Simulation summary

Task: estimate the ωB97M-V with measured sublimation enthalpies result for the reaction Ni(acac)2(g) → Ni(s) + 3 C2H4(g) + 4 CO(g) + H2(g) (acac: acetylacetonate) (remark: this method missed its lab check).
Answer: reaction enthalpy at 298 K 4.71 eV